Simulation summary

[G0W0 from r2SCAN] Pd3S4 (space group Fd-3m, #227): inelastic mean free path of electrons at 5 eV by G0W0 = 2.12 nm, lifetime of holes at 2 eV by G0W0 = 5.0 fs, inelastic mean free path of holes at 2 eV by G0W0 = 1.5 nm